Calculated properties

Crystal & Symmetry & System & experimental value & Theory & Remark & Result \\
\hline
Al$_{3}$In$_{2}$GaN$_{6}$ & P1, no. 1 & - & - & r²SCAN & doubtful: it includes the strain energy of another functional's geometry & mixing energy relative to AlGaN$_{2}$ and AlInN$_{2}$ in the Cm structure -7.426 meV atom⁻¹ \\
MgZnO$_{2}$ & P3m1, no. 156 & (11$\bar{2}$0) face, thickness t = 9.9 Å & - & rigid-ion Morse (force field) & - & γ$_{surf}$ 1.27 J m⁻² \\
ZrS2 & P21/c & - & ZrS2 (P-3m1): band gap = 1.82 eV & GGA-PBEsol & - & calculated band gap E$_{g}$ 0.48 eV \\
ThMn$_{2}$Ge$_{2}$ & I4/mmm, no. 139 & (100) face, thickness t = 8.0 Å & - & r²SCAN & doubtful: the result may owe much to the strain of another method's geometry & largest local spin magnetic moment μ$_{spin}$ 3.155 μB \\